First-principles data

monoclinic Pb7Sn3 (C2/m), +2% biaxial strain in the (001) plane by PET-OMAD-S (machine-learned potential) => energy relative to the unstrained cell 2.590 meV/atom, mean in-plane stress, positive in tension 0.700 GPa
WPdPt (Cmcm), +1.2% biaxial strain in the (100) plane by PET-MAD-S 1.6 (machine-learned potential) => energy relative to the unstrained cell 6.976 meV/atom, mean in-plane stress, positive in tension 5.964 GPa
tetragonal Mg2ZnO3 (I4/mmm), -2.4% uniaxial strain along [110] by rigid-ion Morse (force field) => energy relative to the unstrained cell 4.591 meV/atom, uniaxial stress, positive in tension -6.844 GPa
tetragonal AgZn2GaSe4 (I-42m), -1.2% uniaxial strain along [110] by Hartree-Fock => energy relative to the unstrained cell 0.771 meV/atom, uniaxial stress, positive in tension -0.771 GPa
cubic Sr8RuIr3 (Pm-3m), +2% uniaxial strain along [111], other dimensions held by LDA => energy relative to the unstrained cell 2.058 meV/atom, uniaxial stress, positive in tension 1.129 GPa
Mg2SiO4 (P-3m1), +2.4% uniaxial strain along [1-100], other dimensions held by PBEsol => energy relative to the unstrained cell 3.064 meV/atom, uniaxial stress, positive in tension 3.743 GPa
chalcopyrite ZnSnP2 (I-42d), +1.6% uniaxial strain along [001] by PBEsol => energy relative to the unstrained cell 1.340 meV/atom, uniaxial stress, positive in tension 1.219 GPa
tetragonal Nb2Co (I4/mcm), -1.5% biaxial strain in the (110) plane by PET-OMAD-S (machine-learned potential) => energy relative to the unstrained cell 2.928 meV/atom, mean in-plane stress, positive in tension -2.072 GPa
SnSi2 (P3m1), +3.6% biaxial strain in the (0001) plane by PBEsol => energy relative to the unstrained cell 26.77 meV/atom, mean in-plane stress, positive in tension 4.774 GPa
InAl2NAs2 (Imm2), -0.75% biaxial strain in the (100) plane by r2SCAN => energy relative to the unstrained cell 1.330 meV/atom, mean in-plane stress, positive in tension -1.452 GPa
trigonal GeSn2 (P3m1), +4.5% uniaxial strain along [0001], other dimensions held by SevenNet-0 (machine-learned potential) => energy relative to the unstrained cell 10.72 meV/atom, uniaxial stress, positive in tension 2.223 GPa
ZnAl2O4 spinel, -0.75% uniaxial strain along [110] by PBEsol => energy relative to the unstrained cell 0.467 meV/atom, uniaxial stress, positive in tension -2.115 GPa
rhombohedral HgZn5S4Te2 (R3), +3% shear strain between [11-20] and [0001] by PBEsol => energy relative to the unstrained cell 1.378 meV/atom, shear stress 0.642 GPa
trigonal W3MoS3Se5 (P3m1), -2% biaxial strain in the (0001) plane by r2SCAN+D3(BJ) => energy relative to the unstrained cell 13.31 meV/atom, mean in-plane stress, positive in tension -5.644 GPa
Ba3In2O6 (I4/mmm), -1% uniaxial strain along [110] by MACE-MPA-0 (machine-learned potential) => energy relative to the unstrained cell 0.811 meV/atom, uniaxial stress, positive in tension -1.446 GPa
Ca6S5Se (C2/m), -2% uniaxial strain along [100] by PBEsol => energy relative to the unstrained cell 2.616 meV/atom, uniaxial stress, positive in tension -1.826 GPa
LiBiS2 (R-3m), +1.5% biaxial strain in the (0001) plane, other dimensions held by r2SCAN => energy relative to the unstrained cell 3.637 meV/atom, mean in-plane stress, positive in tension 1.843 GPa
akimotoite (MgSiO3) (R-3), +1.5% uniaxial strain along [1-100] by PBEsol => energy relative to the unstrained cell 2.188 meV/atom, uniaxial stress, positive in tension 5.262 GPa
trigonal MoPt2Au2 (P-3m1), -1% uniaxial strain along [1-100] by MACE-MPA-0 (machine-learned potential) => energy relative to the unstrained cell 0.793 meV/atom, uniaxial stress, positive in tension -1.541 GPa
In5GaP5As (P3m1), +2% biaxial strain in the (11-20) plane by r2SCAN => energy relative to the unstrained cell 8.535 meV/atom, mean in-plane stress, positive in tension 2.653 GPa
BaAl2O4 (C2), -2.4% uniaxial strain along [001] by SCAN+rVV10 (remark: doubtful) => energy relative to the unstrained cell 5.542 meV/atom, uniaxial stress, positive in tension -4.631 GPa
trigonal Hf2ZrSnSe8 (P3m1), +3.6% shear strain between [11-20] and [0001] by r2SCAN+D3(BJ) => energy relative to the unstrained cell 1.013 meV/atom, shear stress 0.350 GPa
Hf2ZrS6 (Cm), +2% uniaxial strain along [100] by vdW-DF => energy relative to the unstrained cell 2.550 meV/atom, uniaxial stress, positive in tension 1.766 GPa
MgZn5S4Se2 (P3m1), +2% biaxial strain in the (0001) plane, other dimensions held by r2SCAN => energy relative to the unstrained cell 8.300 meV/atom, mean in-plane stress, positive in tension 3.012 GPa
triclinic Ge3Se4O2 (P1), +1.2% biaxial strain in the (010) plane by LDA => energy relative to the unstrained cell 1.468 meV/atom, mean in-plane stress, positive in tension 0.874 GPa
B19 VPt, +4.5% uniaxial strain along [001] by PET-OMAD-S (machine-learned potential) => energy relative to the unstrained cell 26.86 meV/atom, uniaxial stress, positive in tension 12.99 GPa
chalcopyrite CdSnAs2, +2% uniaxial strain along [110] by PBEsol => energy relative to the unstrained cell 2.237 meV/atom, uniaxial stress, positive in tension 1.274 GPa
Sr2TeBr2 (R-3m), +2.25% uniaxial strain along [0001] by rev-vdW-DF2 => energy relative to the unstrained cell 0.843 meV/atom, uniaxial stress, positive in tension 0.323 GPa
3R-WS2 (R3m), -2.4% uniaxial strain along [1-100] by optB86b-vdW => energy relative to the unstrained cell 7.888 meV/atom, uniaxial stress, positive in tension -5.842 GPa
wurtzite InSb, +1.5% uniaxial strain along [0001], other dimensions held by r2SCAN+D4+SOC => energy relative to the unstrained cell 2.170 meV/atom, uniaxial stress, positive in tension 1.314 GPa
Ba2AuO2Cl (R-3m), +2% biaxial strain in the (11-20) plane by MACE-MPA-0 (machine-learned potential) => energy relative to the unstrained cell 3.736 meV/atom, mean in-plane stress, positive in tension 1.079 GPa
rhombohedral CsRbSn2O3 (R-3m), -1.6% biaxial strain in the (10-10) plane by PET-OMAD-S (machine-learned potential) => energy relative to the unstrained cell 2.295 meV/atom, mean in-plane stress, positive in tension -0.957 GPa